Computed values

| compound | symmetry | method | elastic constant C44 [GPa] |
|---|---|---|---|
| tetragonal CoMo2 | I4/mcm | PET-OMat-S (machine-learned potential) | 106.3 |
| Ag2InN2I | I-4m2 | PET-OMAD-S (machine-learned potential) | 15.14 |